Simulation summary

α-cristobalite SiO2(101) surface with 4.9 single silanol groups per nm², band of the skeletal bend at Mo bonded to three N and O (mixed with the skeletal bend at N bonded to two C and Mo; 2 modes per cell) at the reacting site before the step O-Mo(NMe2)3* → O-MoH(NMe2)2* + MeN=CH2 (earlier: Mo(NMe2)4 binds at O-H and loses NMe2 as HNMe2), A_cell = 1.6 nm²
functional: r2SCAN+rVV10
remark: such values missed their lab check in r2SCAN+rVV10; less sure, as it couples to atoms that were held
harmonic wavenumber of the lowest mode in the band: 344 cm⁻¹
harmonic vibrational frequency of the band's highest mode: 352 cm⁻¹

Mo(CO)6 adsorbed on Si-terminated tetragonal MoSi2(112) precovered with 4.8 CH3 per nm², lateral cell area: 1.65 nm²
functional: optB88-vdW//rev-vdW-DF2
remark: the same calculation in rev-vdW-DF2 missed its lab check on clean surfaces; an adsorbed state may be short-lived; it binds differently on the clean surface
adsorption energy relative to that on the clean surface (positive = destabilized): 0.15 eV

shorted metal-ferroelectric-metal structure of Pca2_1 Hf0.5Zr0.5O2(001) with Mo(110) as top and bottom electrodes, 8 cation planes thick, ordered alloy, bcc Mo strained to fit the film, abrupt single-domain model, polarization counted from cubic fluorite, with 1 O added for each outermost cation at its top interface, at the bottom electrode
functional: TASK on r2SCAN+rVV10 geometries
remark: the same calculation in r2SCAN+rVV10 missed its lab check; includes any change in the interface's bonding
electron barrier change ΔΦn upon polarization switching (away from the electrode minus toward it): 0.09 eV

the gas-phase ion-pair formation e⁻ + LaCl3(py) → LaCl3⁻ + pyridine⁺ + e⁻, py: pyridine
functional: r2SCAN-D4//ωB97X-D3(BJ)
remark: not checked against measurements
thermochemical reaction threshold ΔE(0 K): 8.67 eV

amorphous In-Ga-Zn oxide (In:Ga:Zn = 3:2:1), In atom (bonded to 6 O; 3.20 Å from the defect) at an O vacancy holding two H (charge +2; as one H on metal and a hydroxyl; the missing O was bonded to 2 In and 2 Ga; nearest metals Ga at 1.7 Å, In at 2.3 Å, In at 2.4 Å, Ga at 2.6 Å and In at 3.5 Å)
functional: r²SCAN
remark: such values missed their lab check, which had only other elements; a learned potential made the glass
indium-115 quadrupolar coupling C_Q: 220 MHz
asymmetry parameter η of the electric field gradient tensor: 0.85

magnesium oxide, Al–B complex (Al_{Mg}–B_{Mg}), global-minimum configuration found for each charge state
functional: r²SCAN
remark: not checked against measurements
lowest of the three principal elastic dipole components, charge +2, Fermi level pinned to the VBM (positive = lattice dilation): -3.5 eV
second-largest principal value of the elastic dipole tensor Pij at q = +2 with the Fermi level at the valence band edge (positive sign for expansion): -1.0 eV
highest principal component of the elastic dipole tensor, P_max (charge state +2, Fermi level at the valence band maximum, positive for expansion of the host): 4.7 eV

Ge-substituted BP (F-43m, 1.56% Ge occupancy on the B site, 6.7×10²⁰ cm⁻³), neutral dopants arranged periodically, fixed undoped r2SCAN cell, without spin-orbit interaction
functional: HSE06 on r2SCAN geometries
remark: this method missed its lab check
theoretical doping-induced band gap change between the host-like band edges: -0.072 eV

anatase TiO2 in I41/amd, Co on Ti's site, charge 0, spin 1/2, about C2v symmetry, nucleus: O with 1 Co at 1.88 Å and 2 Ti at 1.94 to 2.00 Å, 1.88 Å from the atom with the most spin, mean of 2 alike
functional: DD-PBE0 on HSE06 geometries
remark: a lower, rearranged state exists
¹⁷O isotropic hyperfine coupling constant: -7.48 MHz
anisotropic ¹⁷O hyperfine coupling constant b (A∥ = a + 2b): -6.78 MHz
nuclear quadrupole coupling constant of ¹⁷O: -5.80 MHz
integrated spin magnetization in the atom's Voronoi volume: 0.020 electrons

polar orthorhombic (Pca21) HfO2 with Tm on 12.5% of the cation sites and compensating vacancies on 3.12% of the O sites, stress-free, one quasi-random Hf28Tm4O62 cell, uniform polarization reversal through the tetragonal structure
functional: r2SCAN+rVV10
remark: 4f levels left out
average volume per cation in the transition-state structure: 33.57 Å^3
theoretical bandgap (at the transition state): 4.52 eV

unmodified tantalum (110), ordered monolayer of the thiol C6HF5S (R-SH → RS* + ½ H2, R = pentafluorophenyl), packing density 4.35 molecules/nm², 2 per supercell
functional: optB88-vdW on rev-vdW-DF2 geometries
remark: not checked against measurements
SAM formation energy per molecule vs the unfunctionalized surface and gas-phase precursor (negative if exothermic): -3.07 eV

vanadium aluminum carbide in P6_3/mmc, No. 194, interstitial O (O_{i}) diffusion, along the fastest diffusion direction, in the (001) plane
functional: RPBE + harmonic transition-state theory on rescaled r2SCAN geometries and vibrations
remark: not checked against measurements; one saddle of the network is mostly a move of host atoms, with an assumed prefactor
log₁₀ D (D in m²/s) at 100 °C: -30.7
log₁₀ D (D in m²/s) at 400 °C: -19.7
log₁₀ D (D in m²/s) at 800 °C: -14.6
effective activation energy of diffusivity, −kB d(ln D)/d(1/T), at 400 °C: 1.84 eV
common logarithm of the diffusion frequency factor D₀ in m²/s at 400 °C: -6.0

hydroxylated monoclinic HfO2(-111) with 2.3×10¹⁴ cm⁻² terminal and 2.3×10¹⁴ cm⁻² bridging OH groups, reaction O-H* + W(NtBu)2(NMe2)2 → O-W(NtBu)2(NMe2)* + HNMe2 (first ligand exchange), lateral cell area of 1.31 nm²
functional: rev-vdW-DF2//r2SCAN+rVV10
remark: r2SCAN+rVV10 missed its lab check on barriers; a lower path may exist
activation barrier relative to the adsorbed state: 0.10 eV
ETS relative to separated reactants: -1.32 eV
Ea,rev (from adsorbed products): 0.01 eV

Ga3AlP4 (gallium aluminum phosphide) in P-43m, No. 215, F incorporated on the P sublattice, ordered alloy, chemical potentials referenced to the elemental phases
functional: HSE
remark: not checked against measurements
energy of defect formation with the Fermi level at the gap centre: -0.88 eV
favored charge state for the Fermi level at the gap center: 0.00 e
E_f(q = +2, EF = E_VBM): -2.88 eV
E_f(q = 0, EF = E_VBM): -0.88 eV
E_f(q = -2, EF = E_VBM): 3.38 eV

hydroxylated α-Al2O3(1-102), with 4.1 terminal OH and 4.1 bridging OH per nm², S atom (in SH; bonded to H, and to Al of the surface; accepting an H bond from O) of reacted H2S (split into SH (on Al) and H (on O)), coverage 0.82 per nm²
functional: r2SCAN ΔSCF on r2SCAN+rVV10 geometries
remark: not checked against measurements; other products may be lower
S 2p3/2 XPS peak shift in binding energy, referenced to S with 2 bonded H neighbours in H2S vapour: -3.52 eV
ΔBE_initial(S 2p3/2) vs. S bonded to 2 H in H2S(g): -1.57 eV
S 2p3/2 final-state shift (screening part only) vs. S bonded to 2 H in H2S(g): -1.95 eV

dissociation of adsorbed Co(CO)3(NO) into adsorbed Co(CO)3 and NO on Si-terminated CoSi2(111) with 5.4 preadsorbed N atoms per nm², lateral cell area: 1.12 nm²
functional: harmonic transition-state theory on RPBE//rev-vdW-DF2
remark: the layer has a lower arrangement that the search missed; the barrier may be too high, as the path starts above the reactants' lowest state; the saddle has no imaginary mode on a rigid slab; the surface itself rearranges; the layer rearranges into a higher form than its reference, and a lower one may exist; may include a further rebuilding of the surface; the layer is metastable
log10 of the probability of reaction per impinging gas molecule at 300 °C, provided the layer does not block it: -14.5

4H-SiC(0001) passivated with one OH group per surface silicon, band of the umbrella of CH3 bonded to N (mixed with the antisymmetric deformation of CH3 bonded to N; 6 modes per cell) at the reacting site after the step O-H* + Hf(NMe2)4 → O-Hf(NMe2)3* + HNMe2, A_cell = 1.0 nm²
functional: rev-vdW-DF2
remark: not checked against measurements; an idealized termination; the product may have lower forms
IR band intensity per simulation cell (electric field along the surface normal): 2.8 km/mol